Simulation summary

With DFT (PBE), we obtain for the neutral point defect Ta_Li in ferroelectric TaLiO3 (supercell of 40 atoms) a net μ_spin per cell of 2 μB and a maximum local spin moment of 0.699 μB.

With DFT (PBEsol), we obtain for the point defect P_Se in a sheet of MoSe2 (1/24 substitution) (remark: doubtful: the moment doesn't fit the electron count, so bands are partly filled on this k-mesh) a net μ_spin per cell of 0.501 μB and a maximum local spin moment of 0.060 μB.

Calculations on the point defect Ti_Nb (site 1 of 2) in Nb2LiNaO6 in R3 (dopant: Ti, 25%) with DFT (PBE) yield a net μ_spin per cell of 0.998 μB and a maximum local spin moment of 0.151 μB.

Calculations on a neutral Cl vacancy in BiTeCl in P63mc (under +1.6% of biaxial strain in the (0001) plane (on the ordered crystal's own axes), 24-atom cell) with r2SCAN+D4 (remark: doubtful: the moment doesn't fit the electron count, so bands are partly filled on this k-mesh) yield a net μ_spin per cell of 0.778 μB and a maximum local spin moment of 0.200 μB.

With DFT (PBE), we obtain for the neutral point defect V_Mg in ringwoodite (Mg2SiO4) (supercell of 56 atoms) a net μ_spin per cell of 2 μB and a maximum local spin moment of 0.189 μB.

With r2SCAN meta-GGA, we obtain for the neutral point defect V_Sb in B3 AlSb (supercell of 54 atoms) (remark: doubtful: the moment doesn't fit the electron count, so bands are partly filled on this k-mesh) a net μ_spin per cell of 0.750 μB and a maximum local spin moment of 0.059 μB.

With r2SCAN meta-GGA, we obtain for N substituting for O (site 2 of 4) in BaSrRu2O6 in Amm2 (1 in 18) (remark: doubtful) a net μ_spin per cell of 8.978 μB.

Calculations on the point defect C_N in BN in I-4m2 (-2% (001) epitaxial strain, dopant fraction 1/16) with DFT-LDA (remark: doubtful) yield a net μ_spin per cell of 0.002 μB and a maximum local spin moment of 0.000 μB.

With r2SCAN meta-GGA, we obtain for the point defect Ag_Hg in MnHgO3 in Pm-3m (dopant: Ag, 25%) a net μ_spin per cell of 12.35 μB and a maximum local spin moment of 2.354 μB.

With r2SCAN meta-GGA, we obtain for the point defect Ba_K in trigonal kalsilite (AlKSiO4) (dopant: Ba, 25%) a net μ_spin per cell of 0.920 μB and a maximum local spin moment of 0.061 μB.

With DFT (PBEsol), we obtain for the point defect Zr_Ta in VTaO5 in Pnma (1/4 substitution) (remark: doubtful) a net μ_spin per cell of 0.962 μB.

Calculations on the point defect Ba_K in NiKPS4 in P4_2/mnm (1/4 substitution) with r2SCAN meta-GGA yield a net μ_spin per cell of 1 μB and a maximum local spin moment of 0.413 μB.

With DFT-LDA, we obtain for the neutral point defect V_Cd in zinc-blende CdO (supercell of 32 atoms) a net μ_spin per cell of 0.000 μB and a maximum local spin moment of 0.000 μB.

With r2SCAN0, we obtain for the point defect Pb_In (site 1 of 5) in AlIn5As6 in P3m1 (1/15 substitution) (remark: doubtful) a net μ_spin per cell of 0.500 μB and a maximum local spin moment of 0.048 μB.

With DFT-LDA, we obtain for the neutral point defect F_i in wurtzite GaN in P6_3mc (supercell of 36 atoms) (remark: doubtful) a net μ_spin per cell of 0.000 μB and a maximum local spin moment of 0.000 μB.

Calculations on the point defect Ga_Si in ScYSi2O7 in C2 (1/6 substitution) with DFT (PBE) yield a net μ_spin per cell of 1 μB and a maximum local spin moment of 0.315 μB.

With DFT (PBEsol), we obtain for the neutral point defect Nb_i in NbTaY2O8 in C2 (supercell of 24 atoms) a net μ_spin per cell of 1 μB and a maximum local spin moment of 0.311 μB.

Calculations on the neutral point defect V_As in As2Si3O9 in P6_3/m (supercell of 28 atoms) with r2SCAN meta-GGA yield a net μ_spin per cell of 3 μB and a maximum local spin moment of 0.795 μB.

With r2SCAN+rVV10, we obtain for the point defect Cl_S (site 5 of 5) in TiZr3S5Se3 in P3m1 (dopant: Cl, 6.67%) (remark: doubtful) a net μ_spin per cell of 1 μB and a maximum local spin moment of 0.315 μB.

Calculations on the point defect Al_Si (site 6 of 6) in TiSi6C7 in R3m (dopant: Al, 16.7%) with r2SCAN+rVV10 (remark: doubtful) yield a net μ_spin per cell of 0.305 μB and a maximum local spin moment of 0.149 μB.

With DFT (PBE), we obtain for the neutral point defect V_Bi (site 1 of 2) in WTiBi2O8 in C2 (supercell of 24 atoms) a net μ_spin per cell of 1 μB and a maximum local spin moment of 0.415 μB.

Calculations on the point defect Al_Zn in ZnSiN2 in P3m1 (1/9 substitution) with DFT (PBE) (remark: doubtful) yield a net μ_spin per cell of 0.435 μB and a maximum local spin moment of 0.013 μB.

Calculations on Bi substituting for Se (site 5 of 7) in Hf4SSe7 in P1 (1 in 14) with DFT-LDA (remark: doubtful: the moment doesn't fit the electron count, so bands are partly filled on this k-mesh) yield a net μ_spin per cell of 0.598 μB and a maximum local spin moment of 0.097 μB.

Calculations on the neutral point defect Mo_Se in a sheet of MoSeTe (supercell of 36 atoms) with DFT (PBEsol) yield a net μ_spin per cell of 2 μB.